{"formula": "Rb3K3Cu2O2", "sg": "P-4m2", "xc": "AM05", "formation energy from the elements [eV/atom]": -0.3}
{"formula": "Li6CuZn", "sg": "P-6m2", "xc": "PET-OMAD-S (machine-learned potential)", "atomic volume [Å³ per atom]": 16}
{"formula": "Cu2O", "sg": "Pn-3m", "xc": "LAK", "computed minimum direct energy gap [eV]": 0.808, "observed": "band gap 2.1 eV (298 K)"}
{"formula": "CsRbPdIBr5", "sg": "Imm2", "xc": "rev-vdW-DF2", "bulk modulus B0 [GPa]": 15}
{"formula": "NiAg3", "sg": "Pm-3m", "xc": "PBEsol", "remark": "doubtful: it includes the strain energy of another functional's geometry", "formation energy from the elements [eV/atom]": 0.2}
{"formula": "ordered Sn0.5Si2.5C", "sg": "Cm", "case": "biaxial ε∥ = +3%, (001) plane", "xc": "PBE", "D(E) averaged from about 0.2 eV below to about 0.2 eV above EF [states/eV per atom]": 0.087, "E(ε) − E(0) [meV atom⁻¹]": 19.18, "mean in-plane stress σ∥ (positive = tensile) [GPa]": 6.032}
{"formula": "ReSSe", "case": "isolated sheet", "xc": "PBEsol", "D(E) averaged from about 0.2 eV below to about 0.2 eV above EF [states/eV per atom]": 0.538, "average in-plane Young's modulus of the sheet [N/m]": 128.4}
{"formula": "ordered Hf0.75Ti0.25O2", "sg": "P-4m2", "case": "cell parameters taken from Hf3ZrO8", "xc": "PBEsol", "mean nearest-neighbor separation [Å]": 2.030, "mean distance d_avg of the 4 nearest atoms from the Ti site [Å]": 1.994}